First-principles data

CsPbCuS2 in P2/c, #13 was studied in r2SCAN+rVV10, where its formation energy per atom equals -0.74 eV atom⁻¹.
Within HSE06, TlAlSi3O8 in P-1, #2 is found to have a calculated E_g of 5.98 eV.
UNi2Al3 in P6/mmm was studied in r2SCAN (remark: metallic, and in good metals electrons carry most of the heat), where its bulk/shear modulus ratio equals 1.39, its longitudinal elastic wave velocity (v_l) equals 5.65 km/s, its transverse speed of sound equals 3.43 km/s, its mean acoustic wave velocity equals 3.79 km/s, its T_Debye equals 451 K and its minimum lattice contribution to the thermal conductivity equals 1.1 W/(m·K).
NdPdCd2 in Cmcm, #63 was studied in r2SCAN, where its worst-axis resistivity scaling figure of merit ρ_0 × λ equals 42.3 ×10⁻¹⁶ Ω m².